Calculated properties

reduced-density amorphous InGaZnO4 (ρ = 5.24 g cm⁻³), O atom (of a hydroxyl; neighbours In at 2.12 Å (which has 5 O), In at 2.19 Å (6 O); H at 0.969 Å; 0.97 Å from the defect) at an O vacancy holding two H (charge +2; as one H on metal and a hydroxyl; the missing O was bonded to 2 In and 1 Ga; nearest metals Ga at 1.8 Å, In at 2.3 Å, In at 2.4 Å, Ga at 3.2 Å and In at 3.4 Å) / r2SCAN meta-GGA (remark: such values missed their lab check; a learned potential made the glass; the sign means little, as η is near 1) / C_Q(¹⁷O) 6.97 MHz / quadrupolar asymmetry 0.90